Simulation summary

| Crystal | Space group | Functional | Result |
|---|---|---|---|
| Am (americium) | P63/mmc | r2SCAN meta-GGA | average Bader charge of Am 0.00 e |
| AsCl6CsTl2 | R-3 | r²SCAN+SOC | r2SCAN+SOC band gap 3.51 eV |
| AsNiP2Si | Cm | r2SCAN meta-GGA | volume-normalised absorption cross-section of a small spherical particle in water over 400–700 nm 10 μm²/μm³; volume-normalised absorption cross-section of a small spherical particle in water over 700–1350 nm 6.8 μm²/μm³ |
| Ba3Ag2 | I4/mmm | r²SCAN+rVV10 | Drude plasma frequency 3.42 eV; Fermi-surface rms average of vF 4.21 ×10⁵ m/s; ρ0λ product 19.4 ×10⁻¹⁶ Ω m²; plasma frequency along the direction where it is lowest 3.23 eV; Drude plasma energy (maximum over directions) 3.51 eV; resistivity scaling figure of merit ρλ for the best axis 18.2 ×10⁻¹⁶ Ω m² |